Task: estimate the r²SCAN ΔSCF on r²SCAN+rVV10 geometries result for a surface Ni atom (bonded to 5 Si, and to I of the adsorbate; level with the adsorbate-free surface's top heavy atom) beside reacted SiH2I2 (split into SiH2 (on Ni and Si), I (on Ni) and I (on Si)) on bare Pnma-NiSi(010) (shortest cell edge along b) (adsorbed at a surface density of 0.89 × 10¹⁴ per cm²) (remark: its lab check passed, but had no case like this; the thin slab distorts; the surface is metastable, as it has a lower form; other products may be lower).
Answer: core-level Ni 2p3/2 binding-energy shift (relative to the substrate's own line) -1.07 eV, initial-state part of the Ni 2p3/2 shift (relative to the substrate's own line) -0.79 eV and final-state (screening) part of the Ni 2p3/2 shift (relative to the substrate's own line) -0.28 eV